DFT results

According to HSE06, substitutional Si on an Hf site near the amorphous HfO2/amorphous SiO2 interface (site in the amorphous HfO2 film, 0.3 Å off interface 2, CN = 7 (O)) (remark: one site in one model; the glass itself may hold the carrier; not converged with the cell's size; this method missed its lab check) has a 0/-2 trap level above the valence band edge of amorphous HfO2 of 4.96 eV, an E_CBM(a-HfO2) − ε(0/-2) of 0.59 eV, a 0/-2 trap level above the valence band edge of amorphous SiO2 of 5.43 eV and an E_CBM(a-SiO2) − ε(0/-2) of 2.04 eV.
At the HISS level, interstitial H atom in the vicinity of the a-HfO2/a-Al2O3 interface (5.8 Å from interface 1 in a-HfO2, bonded to 1 O for q = +1 and to 3 Hf for q = -1) (remark: one site in one model; a metastable level in HSE06; the H stays a proton, with its electrons on the stack's own atoms; its depth differs with its charge; the same calculation in HSE06 missed its lab check) shows a 0/-1 trap level above the valence band edge of amorphous HfO2 of 4.09 eV.